DFT results

Formula & Space group & Method & Result \\
\hline
C10H11NO4S & P-1 & r2SCAN+rVV10 & ⟨V_Bader⟩(C) 9.2 Å^3; ⟨V_Bader⟩(H) 6.1 Å^3; ⟨V_Bader⟩(O) 16.9 Å^3; ⟨V_Bader⟩(N) 7.1 Å^3; ⟨V_Bader⟩(S) 26.6 Å^3 \\
Ni5PtTe12 & C2/m & r2SCAN+rVV10 & ⟨V_Bader⟩(Ni) 12.4 Å^3; ⟨V_Bader⟩(Pt) 20.6 Å^3; ⟨V_Bader⟩(Te) 28.8 Å^3 \\